{"formula": "wurtzite GaN", "sg": "P63mc", "case": "Ge on Ga's site next to Mn on Ga's site, in its lowest form at each charge", "xc": "HSE06", "remark": "the pair may not be bound; it may have changed its form; not checked against measurements", "defect level E(+2/+1) − E_v, (001) biaxial strain of -2% [eV]": 0.348}
{"formula": "hafnium orthosilicate (HfSiO4)", "sg": "I41/amd, tetragonal", "case": "antisite silicon on the hafnium sublattice complexed with a substitutional phosphorus impurity at the silicon site, in its lowest form at each charge", "xc": "HSE06", "remark": "the supercell may bias an open shell's anisotropy; its two charges lie on unlike sites or axes; a charge isn't stable at this strain; not checked against measurements", "defect level E(0/-1) − E_v, (001) biaxial strain of -2% [eV]": 5.615}